Simulation summary

Ir(111) on AlN(11−20) (wurtzite structure)
functional: r2SCAN+rVV10
interfacial spacing d: 2.15 Å

Ni(111) deposited on YPO4(100)
functional: r2SCAN+rVV10
interfacial spacing d: 1.89 Å